First-principles data

| formula | symmetry | method | heat of formation [eV per atom] |
|---|---|---|---|
| ZnCdSiTe4 | Aem2 | PET-OMat-S (machine-learned potential) | -0.28 |